DFT results

formula; symmetry; method; calculated band gap [eV]
Mg2Nb2Ti; I4/mmm, tetragonal; DFT-HSE06; 0.00